r2SCAN molecular dynamics predicts that one impact of a neutral 25 eV Ar atom on Si(100)-(2×1):F with one F per dimer Si atom (incident along the normal, on a line that passes 1.28 Å from F 1.5 Å above the top and 1.26 Å from Si at the top, slab at 0 K, depths below the host's highest atom, negative above it) (remark: one trajectory, not a mean) has a r(projectile–nearest atom) at t = 1.2 fs of 3.24 Å, a r(projectile–nearest atom) at t = 7.1 fs of 2.65 Å, a r(projectile–nearest atom) at t = 13.1 fs of 2.12 Å, a r(projectile–nearest atom) at t = 19.3 fs of 1.78 Å, a r(projectile–nearest atom) at t = 20.6 fs of 1.77 Å and a r(projectile–nearest atom) at t = 26.2 fs of 1.96 Å.
transition-state theory on rev-vdW-DF2//r2SCAN+rVV10 gives the reaction Hf(NEtMe)4 → Hf(NEtMe)3* + NEtMe* (Hf(NEtMe)4 = tetrakis(ethylmethylamido)hafnium) at a full inhibitor layer of butylphosphonic acid (bound by BuPO3H2 → PC4H10O3* + ½ H2; 5.4 per nm²) on Cu(111) (clean surface) (1.48 nm² periodic slab, gas held at 10 Pa) (remark: not checked against measurements; a surface atom is drawn up, over an unknown barrier; from a constrained structure, not a true saddle; its electronic state is in doubt; the final products' energy is unknown; with estimated vibrations) a log10 of the net turnover frequency in s⁻¹ at 150 °C, neglecting competing reactions of -43.7, a log10 of the net turnover frequency in s⁻¹ at 250 °C, neglecting competing reactions of -36.4 and a log10 of the net turnover frequency in s⁻¹ at 350 °C, neglecting competing reactions of -31.5.
HISS predicts that Hf_In with added H near the a-Al2O3/a-In3GaZn2O8 interface (2.4 Å deep in a-In3GaZn2O8, measured from interface 1) (remark: one site in one model; not checked against measurements) has a binding energy Eb referenced to an isolated H atom, positive for a bound state, for the Fermi level at the valence band maximum of amorphous In3GaZn2O8 of 5.81 eV, an energy required to remove the H atom to a free atom, with the Fermi level at midgap of amorphous In3GaZn2O8 of 4.22 eV and an energy gain on capture of a free H atom (positive if bound), Fermi level at the a-In3GaZn2O8 conduction band minimum of 2.62 eV.
PBEsol on HSE06 geometries predicts that H in an interstitial position adjacent to H in an interstitial position in wurtzite AlN (P63mc) (charge -1, spin 1/2, about C3v symmetry, nucleus: N with 4 Al at 1.88 to 1.90 Å, 2.36 Å from the atom with the most spin, mean of 3 alike) (remark: this charge is never the stable one) has an isotropic part of the nitrogen-14 hyperfine tensor of 5.37 MHz, a ¹⁴N anisotropic hyperfine constant b (A∥ = a + 2b) of 2.41 MHz, a CQ(¹⁴N) of 0.10 MHz and a site spin magnetisation (Voronoi-cell integration) of 0.045 electrons.
RPBE//r2SCAN+rVV10 gives an inhibitor layer of butanal (bound by butanal → C4H7O* + ½ H2) on bare (100) face of TiN (cell footprint 1.78 nm²) (remark: r2SCAN+rVV10 missed its lab check on layers' densities and losses; its electronic state is in doubt) a ΔE per molecule added, θ = 5.6 → 6.2 nm⁻² of 0.86 eV.
r2SCAN+rVV10 predicts that I-covered Ir(111) at a coverage of 5.2 I atoms/nm², starting from the clean surface (simulation cell with a 0.76 nm² cross-section parallel to the surface) has a mean QTAIM charge of added iodine bonded to 3 neighbouring Ir in an fcc hollow of -0.06 e and a d_avg(I–Ir) for fcc-hollow I adatoms each bound to 3 Ir of 2.749 Å.
optB88-vdW//rev-vdW-DF2 gives iodine transfer from adsorbed SiI4 to the Si-terminated TiSi(210) surface (b < c < a setting) to form adsorbed SiI3 (remark: the same calculation in rev-vdW-DF2 missed its lab check; an adsorbate has partly split; it probably has a faster way to split) a forward barrier Ea,fwd, referenced to the adsorbed reactant of 0.07 eV.
r2SCAN+rVV10 gives a surface Ru atom (bonded to 9 Ru, and to 2 C of the adsorbate; 0.2 Å above the adsorbate-free surface's top heavy atom) beside intact adsorbed CoCp(CO)2 on bare Ru(0001) slab (adsorbed at an areal density of 0.99/nm²) (remark: at best metastable, as a reacted form is lower) a lower end of the Ru–Ru bond-length range of 2.70 Å, an upper end of the Ru–Ru bond-length range of 2.78 Å and a substrate–adsorbate bond distance d(Ru–C) of 2.14 Å.
RPBE predicts that the Σ83 (735)[11-2] symmetric tilt grain boundary in bcc W (remark: the same calculation in r2SCAN missed its lab check) has a grain boundary formation energy of 2.447 J/m^2.
ωB97X-D3(BJ) gives gaseous Zn(OH)(hfac)⁺ (doublet, cation of: (hexafluoroacetylacetonato)(hydroxo)zinc) a zero-point energy of 2.157 eV.
scalar-relativistic MP2 predicts that a pair of neutral Rb and Sr atoms in vacuum (head-on impact, CM-frame energies, lowest electronic state obtained) (remark: not checked against measurements) has an internuclear separation at closest approach for E = 1 eV of 3.133 Å, an internuclear separation at closest approach for E = 3 eV of 2.514 Å, an internuclear separation at closest approach for E = 10 eV of 1.959 Å, an internuclear separation at closest approach for E = 30 eV of 1.575 Å, an internuclear separation at closest approach for E = 100 eV of 1.205 Å and an internuclear separation at closest approach for E = 300 eV of 0.901 Å.
r²SCAN predicts that an H atom (neighbours Ga at 1.66 Å (which has 3 O), In at 1.93 Å (4 O); nearest O at 2.51 and 2.70 Å) at an O vacancy holding one H (charge +1; as H on metal; the missing O was bonded to 1 In, 1 Ga and 1 Zn; nearest metals Ga at 1.8 Å, In at 2.1 Å, Zn at 2.5 Å, Ga at 2.8 Å and Zn at 3.4 Å) in amorphous indium gallium zinc oxide with an atomic ratio of In:Ga:Zn = 1:2:1 (remark: such values missed their lab check, which had only other elements; a learned potential made the glass) has a C_Q (e²qQ/h) of ²H of 0.058 MHz and an asymmetry parameter of the nuclear quadrupole interaction of 0.40.
r2SCAN+rVV10 predicts that Ca-Ge co-doped wurtzite AlN with 4.17% Ca and 4.17% Ge on the cation sites (stress-free, Al44Ca2Ge2N48 SQS supercell, one configuration, monodomain) (remark: not checked against measurements) has a piezoelectric tensor component e33 of 1.48 C m⁻², a piezoelectric tensor component e31 of -0.58 C m⁻², a piezoelectric tensor component e15 of -0.34 C m⁻² and a substrate-clamped piezoelectric coefficient (e31,f) of -1.03 C m⁻².
ωB97X-D3(BJ) gives gaseous RuCp(allyl)(CO) (name: (allyl)(carbonyl)(cyclopentadienyl)ruthenium) a zero-point energy of 4.541 eV.
r2SCAN + a Boltzmann size-effect model predicts that beta-ZrSi (J ⟂ [100] within the (001) surface plane, single crystal, Fuchs-Sondheimer-type diffuse surfaces with p = 0) (remark: not checked against measurements; its bulk resistivity comes from a calculation that missed its lab check) has a square-wire resistivity at 295 K and 5 nm linewidth of 46.3 μΩ·cm, a square-wire resistivity at 295 K and 10 nm linewidth of 30.7 μΩ·cm and a square-wire resistivity at 295 K and 20 nm linewidth of 22.5 μΩ·cm.
r²SCAN predicts that interstitial H2 in amorphous In-Zn-O (In:Zn = 1:1) (averaged over sites lining the voids) (remark: a learned potential made the glass; not checked against measurements) has a lowest single-hop Ea (H2 → metal–H + OH, q = 0) of 0.41 eV and a lowest Em (single H2 hop, q = 0) of 1.13 eV.
B2GP-PLYP-D3(BJ)//ωB97X-D3(BJ) gives the gas-phase dissociative ionization e⁻ + Se2 → Se⁺ + Se + 2 e⁻ (parent molecule: diselenium) (remark: not checked against measurements) a thermochemical threshold at 0 K of 12.96 eV.
r2SCAN+rVV10 gives Pca2₁ ZrO2 with 12.5% Gd on cation sites and 6.25% F on anion sites (σ = 0, Zr28Gd4O60F4 SQS (one configuration), monodomain, direction 1 = longest axis, direction 3 = +P defined from the fluorite structure) (remark: not checked against measurements) a second-order elastic constant C11 of 350 GPa, a second-order elastic constant C22 of 362 GPa, a second-order elastic constant C33 of 355 GPa, a second-order elastic constant C23 of 127 GPa, a second-order elastic constant C13 of 112 GPa and a second-order elastic constant C12 of 140 GPa.
r²SCAN predicts that an O atom (bonded to 1 In, 1 Ga and 1 Zn; 2.79 Å from the defect) at an O vacancy holding one H (charge -1; as H on metal; the missing O was bonded to 2 In and 1 Ga; nearest metals Zn at 1.5 Å, In at 1.9 Å, Zn at 2.1 Å, Zn at 2.6 Å and Ga at 3.0 Å) in amorphous InGaZnO4 (cooled at 270 K/ps) (remark: not checked against measurements; a learned potential made the glass; metals trap two of the electrons, and in HSE06 such forms are almost never as stable as charge +1; includes a lasting rearrangement of the glass; without the cell's charged background, about 0.2 eV higher per unit of positive charge; with the core hole its sign may differ) has an O 1s binding energy shift without final-state effects, relative to the O average in the defect-free film of 0.03 eV and an initial-state chemical shift of the O 1s XPS binding energy from the same atom's defect-free value of 0.41 eV.
r2SCAN+rVV10//rev-vdW-DF2 predicts that the reaction Ta(N(CH3)2)(NH2)* → Ta(N(CH3)2)(NH)* + H* on N-terminated ε-TaN(10-11) (remark: the same calculation in rev-vdW-DF2 missed its lab check) has a forward barrier Ea,fwd, referenced to the adsorbed reactant of 0.83 eV.
r²SCAN predicts that an O atom (bonded to 1 In and 2 Zn; 3.35 Å from the defect) at interstitial H (charge -1; as a hydroxyl; nearest metals Zn at 2.5 Å, In at 2.6 Å, Zn at 2.6 Å, Zn at 2.9 Å and Zn at 3.0 Å) in amorphous In-Ga-Zn oxide (In:Ga:Zn = 1:1:2) (remark: such values missed their lab check; a learned potential made the glass; it may ionize in a larger cell; metals trap two of the electrons, and in HSE06 such forms are almost never as stable as charge +1; includes a lasting rearrangement of the glass) has a C_Q(¹⁷O) of -3.31 MHz and an asymmetry parameter of the nuclear quadrupole interaction of 0.67.
HSE06-D3//r2SCAN+rVV10 predicts that SiMe3(OEt) adsorbed on amorphous Si2N2O with 1.7 NH2, 3.4 OH and 3.4 NH per nm² (coverage 0.85 × 10¹⁴ cm⁻², molecular state) (remark: not checked against measurements; one small patch, and a learned potential made the glass; the surface is metastable, as it has a lower form) has an adsorption energy, defined as E(adsorbate/surface) − E(surface) − E(free adsorbate) of -0.89 eV.
HSE06 on r2SCAN+rVV10 geometries gives cation-anion co-doped HfO2 (Gd on 3.12% of metal sites, F on 1.56% of anion sites) in the antipolar orthorhombic Pbca phase (stress-free, Hf31GdO63F SQS supercell, one configuration) (remark: not checked against measurements; 4f levels left out) a highest occupied level relative to that of the polar Pca2_1 phase, aligned at the anions of -0.12 eV and a CBM relative to the polar Pca21 phase's CBM, anion-aligned of -0.20 eV.
scalar-relativistic r2SCAN predicts that a pair of neutral Ne and W atoms in vacuum (lowest electronic state found, positive when W carries the partial positive charge) has a μ at 0.25 Å separation of -0.62 D, a μ at 0.3 Å separation of 1.99 D, a μ at 0.35 Å separation of 0.15 D, a μ at 0.4 Å separation of -0.23 D, a μ at 0.45 Å separation of -0.82 D and a μ at 0.5 Å separation of -1.88 D.
r2SCAN+rVV10 predicts that a free-standing (011) film of 5 cation layers cut from monoclinic (P21/c) ZrO2 (bare) (remark: not checked against measurements) has an abs. IP polar displacement, cations vs. anions, film center of 0.023 Å and an abs. OOP polar displacement, cations vs. anions, film center of 0.011 Å.
HSE06 predicts that F substituting for O in alpha-Ga2O3 (remark: a further charge may be stable; this method missed its lab check) has a highest stable charge q of 1 e and a lowest stable charge state q of 0.00 e.
r2SCAN+rVV10 predicts that an isolated slab with 7 metal-atom layers built from bulk P21/c HfO2 in the (011) orientation (adsorbate-free) (remark: not checked against measurements; the k-mesh can miss a band edge) has a depth of the bulk conduction band minimum below the higher of the two surface vacuum levels of 2.30 eV and an E_vac − E_CBM(bulk) at the face with the lower vacuum level of 1.81 eV.
r2SCAN + Boltzmann transport with a constant mean free path gives LaIrGe (I41md) (r2SCAN-relaxed structure) (remark: this method missed its lab check; the bands' parts of the mean Hall coefficient nearly cancel, so unequal scattering could change even its sign) an ordinary low-field Hall coefficient RH for B ∥ a at 295 K (negative for electrons) of 4.24 ×10⁻¹⁰ m³/C, an ordinary part of the weak-field Hall coefficient at 295 K for H//c (RH < 0 if electron-like) of -2.57 ×10⁻¹⁰ m³/C and a directionally averaged low-field Hall coefficient R0 at T = 295 K of 1.97 ×10⁻¹⁰ m³/C.
unimolecular rate theory on ωB97M(2)//PBE0-D3(BJ) predicts that gaseous CH3C(O)CHO (N2 bath gas at 100 Pa, reactant at 10 Pa) (remark: the same calculation in ωB97M-V missed its lab check on main-group rates; faster routes may be missing) has a log10 of an upper bound on the summed rates of all one-step unimolecular decomposition channels in s⁻¹ at 100 °C of -23.1, a log10 of an upper bound on the summed rates of all one-step unimolecular decomposition channels in s⁻¹ at 200 °C of -14.6, a log10 of an upper bound on the summed rates of all one-step unimolecular decomposition channels in s⁻¹ at 300 °C of -9.2, a log10 of an upper bound on the summed rates of all one-step unimolecular decomposition channels in s⁻¹ at 400 °C of -5.5 and a temperature for an upper-limit total one-step unimolecular decomposition rate of 0.01 s⁻¹ of 540 °C.
ωB97X-D3(BJ) predicts that gaseous B(SiH3)3⁺ (doublet, rearranged, cation of: tris(silyl)borane) has a shortest B–Si interatomic distance of 1.876 Å.
B3LYP-D4/C-PCM predicts that the aqueous oxidation of the Si-H bond of Si(GeH3)2(OH)-H (a cluster model of SiGe) by H2O2 (3 further explicit waters, etchant at 1 mol/L, multistep oxidation) (remark: this method missed its lab check) has a free energy difference at 25 °C between the two points that fix the ωB97M-V barrier (upper minus lower) of 109.2 kJ/mol.
r2SCAN + Landauer transport predicts that Si substituting for Al at the Σ9 (221)[1-10] symmetric tilt grain boundary in CsCl-type RuAl (3.75 solute atoms per nm²) (remark: this method missed its lab check on pure metals' clean boundaries; may not be converged) has a ΔγGB (specific resistance change from the clean GB) of 0.010 fΩ m², a specific resistance of 0.860 fΩ m², a ⟨R⟩, average electron reflection probability of 54.2 % and an area-normalised Landauer conductance, G/A of 0.6308 ×10¹⁵ S/m².